Q: What does ωB97X-D3(BJ) give for gaseous NbPhF4 (name: tetrafluoro(phenyl)niobium)?
A: The Hirshfeld charge on the Nb atom is 1.04 e, the Hirshfeld charge on the phenyl ligand is -0.07 e, the least positive Hirshfeld charge on one F atom is -0.25 e and the most positive Hirshfeld charge on one F atom is -0.24 e.

Q: What does ωB97X-D3(BJ) give for gaseous NbCl5(thf)⁻ (doublet, anion of: pentachloro(tetrahydrofuran)niobium)?
A: The Hirshfeld charge on the Nb atom is 0.57 e, the least positive Hirshfeld charge on one Cl atom is -0.35 e, the most positive Hirshfeld charge on one Cl atom is -0.32 e, the Hirshfeld charge on the tetrahydrofuran ligand is 0.07 e, the Hirshfeld spin population on the Nb atom is 0.80 and the lowest Hirshfeld spin population on one Cl atom is 0.01.